Computed values

PBEsol gives a single bismuth impurity atom in ordered Hf0.8Zr0.2C in I4/m a dilute heat of solution of Bi of 6.11 eV, a ΔH_sol(Bi) at saturation of 6.13 eV and a misfit volume of Bi of 23.4 Å³. PBEsol predicts that a dilute Bi solute in Zr8C3N4 in C2/m has a dilute heat of solution of Bi of 5.14 eV, a ΔH_sol(Bi) at saturation of 5.62 eV and a misfit volume of Bi of 7.7 Å³.